Simulation summary

With PBEsol, we obtain for Ge2ZrTiO6 in P4/mmm (remark: doubtful) a hole effective mass m_h* harmonically averaged over directions of 1.577 m0.